{"compound": "calcium magnesium tungsten nitride CaMg2WN4", "space_group": "#31", "method": "r2SCAN meta-GGA", "energy offset between the first and second valence bands [eV]": 0.00}
{"compound": "barium zirconium nitride Ba5Zr2N6", "space_group": "#2", "method": "r2SCAN meta-GGA", "energy offset between the first and second valence bands [eV]": 0.01}
{"compound": "Sr2GaO3Cl", "space_group": "P4/nmm", "method": "r2SCAN meta-GGA", "energy offset between the first and second valence bands [eV]": 0.00}
{"compound": "RePbO4Cl", "space_group": "#12", "method": "r²SCAN+rVV10", "energy offset between the first and second valence bands [eV]": 0.17}
{"compound": "C14H19N3", "space_group": "#4", "method": "r²SCAN+rVV10", "energy offset between the first and second valence bands [eV]": 0.07}
{"compound": "C6H6ClN3", "space_group": "#14", "method": "r²SCAN+rVV10", "energy offset between the first and second valence bands [eV]": 0.00}
{"compound": "barium zirconium titanium oxide Ba4Zr3TiO12", "space_group": "#123", "method": "r2SCAN meta-GGA", "energy offset between the first and second valence bands [eV]": 0.00}
{"compound": "Na2Mg2US6", "space_group": "C2/m", "method": "r2SCAN meta-GGA", "energy offset between the first and second valence bands [eV]": 0.23}
{"compound": "Tm2Rb3SbTe6", "space_group": "#12", "method": "r²SCAN+rVV10", "energy offset between the first and second valence bands [eV]": 0.16}
{"compound": "sodium barium silver oxide NaBa2AgO4", "space_group": "#123", "method": "r2SCAN meta-GGA", "energy offset between the first and second valence bands [eV]": 0.09}
{"compound": "potassium calcium mercury chloride K2CaHgCl6", "space_group": "#146", "method": "r²SCAN+rVV10", "energy offset between the first and second valence bands [eV]": 0.06}
{"compound": "Cs2RaP2O6", "space_group": "R-3m", "method": "r2SCAN meta-GGA", "energy offset between the first and second valence bands [eV]": 0.61}
{"compound": "C16H15N3O", "space_group": "#2", "method": "r²SCAN+rVV10", "energy offset between the first and second valence bands [eV]": 0.12}
{"compound": "C15H13BrO5S", "space_group": "#2", "method": "r²SCAN+rVV10", "energy offset between the first and second valence bands [eV]": 0.38}
{"compound": "cesium rubidium beryllium iodide CsRbBeI4", "space_group": "#11", "method": "r²SCAN+rVV10", "energy offset between the first and second valence bands [eV]": 0.01}
{"compound": "rubidium thallium rhodium fluoride RbTl2Rh3F12", "space_group": "#166", "method": "r2SCAN meta-GGA", "energy offset between the first and second valence bands [eV]": 0.05}
{"compound": "CaRb2Si4O10", "space_group": "#2", "method": "r2SCAN meta-GGA", "energy offset between the first and second valence bands [eV]": 0.01}
{"compound": "C15H19AgBrN3O", "space_group": "P-1", "method": "r²SCAN+rVV10", "energy offset between the first and second valence bands [eV]": 0.59}
{"compound": "NaSbBr2F4", "space_group": "#84", "method": "r2SCAN meta-GGA", "energy offset between the first and second valence bands [eV]": 0.00}
{"compound": "lead bromochloride", "space_group": "#62", "method": "r²SCAN+rVV10", "energy offset between the first and second valence bands [eV]": 0.00}
{"compound": "silver palladium chloride Ag3PdCl7", "space_group": "#8", "method": "r²SCAN+rVV10", "energy offset between the first and second valence bands [eV]": 0.02}
{"compound": "rubidium sodium thorium sulfide Rb2Na2ThS4", "space_group": "#12", "method": "r²SCAN+rVV10", "energy offset between the first and second valence bands [eV]": 0.00}
{"compound": "francium aluminum hydride Fr3AlH6", "space_group": "#225", "method": "r2SCAN meta-GGA", "energy offset between the first and second valence bands [eV]": 0.00}
{"compound": "C2H2N8O3Pb", "space_group": "#15", "method": "r²SCAN+rVV10", "energy offset between the first and second valence bands [eV]": 0.00}
{"compound": "C14H34N12O12S4", "space_group": "P-1", "method": "r²SCAN+rVV10", "energy offset between the first and second valence bands [eV]": 0.00}
{"compound": "sodium calcium zinc selenide Na2CaZn2Se4", "space_group": "#12", "method": "r²SCAN+rVV10", "energy offset between the first and second valence bands [eV]": 0.10}
{"compound": "InCa2O3F", "space_group": "#129", "method": "r2SCAN meta-GGA", "energy offset between the first and second valence bands [eV]": 0.00}
{"compound": "strontium bismuth osmium oxide SrBi2OsO8", "space_group": "#65", "method": "r2SCAN meta-GGA", "energy offset between the first and second valence bands [eV]": 0.54}
{"compound": "C3H6N2O4", "space_group": "P21/c", "method": "r²SCAN+rVV10", "energy offset between the first and second valence bands [eV]": 0.00}
{"compound": "Zn(IO3)2·2H2O", "space_group": "#2", "method": "r²SCAN+rVV10", "energy offset between the first and second valence bands [eV]": 0.01}
{"compound": "γ-stannous fluoride", "method": "r2SCAN meta-GGA", "energy offset between the first and second valence bands [eV]": 0.66}
{"compound": "rubidium potassium neptunium oxide Rb2K3NpO6", "space_group": "#12", "method": "r2SCAN meta-GGA", "energy offset between the first and second valence bands [eV]": 0.01}